Simulation summary

DFT-PBEsol gives orthorhombic Li2HgGeS2Se2 (Fmm2) (biaxially strained by -2% in the (001) plane) a ΔE vs. the undeformed cell of 3.412 meV per atom and an average in-plane stress (tensile positive) of -1.250 GPa.
DFT-r2SCAN predicts that Ag6SnSO8 (I41/amd) (+2% biaxial strain in the (110) plane, other dimensions held) has a ΔE vs. the undeformed cell of 4.223 meV per atom and an average in-plane stress (tensile positive) of 2.586 GPa.
SOGGA gives 4H-Ge (P63/mmc) (+2% uniaxial strain along [0001]) a ΔE vs. the undeformed cell of 3.432 meV per atom and a stress along the uniaxial loading direction (positive for tension) of 2.588 GPa.
mBEEF predicts that K2NiF4-type Ca2GeO4 (I4/mmm) (+0.5% uniaxial strain along [110]) has a ΔE vs. the undeformed cell of 0.053 meV per atom and a stress along the uniaxial loading direction (positive for tension) of 1.529 GPa.
PET-OMat-S (machine-learned potential) predicts that tetragonal K4Cd4As2BiSb (I4mm) (biaxially strained by -1.2% in the (110) plane) has a ΔE vs. the undeformed cell of 1.291 meV per atom and an average in-plane stress (tensile positive) of -0.564 GPa.
rVV10 predicts that monoclinic C6Cl4O2 (P2_1/c) (biaxially strained by +1.5% in the (001) plane) has a ΔE vs. the undeformed cell of 0.369 meV per atom and an average in-plane stress (tensile positive) of 0.233 GPa.
mBEEF gives tetragonal Mg5PdIn2 (I4/mmm) (biaxially strained by +0.5% in the (001) plane) a ΔE vs. the undeformed cell of 0.365 meV per atom and an average in-plane stress (tensile positive) of 0.464 GPa.
CHGNet 0.3.0 (machine-learned potential) gives tetragonal La2Ir3NiP4 (P-4m2) ([110]–[001] shear strain: +3.6%) a ΔE vs. the undeformed cell of 1.292 meV per atom and a shearing stress of 0.802 GPa.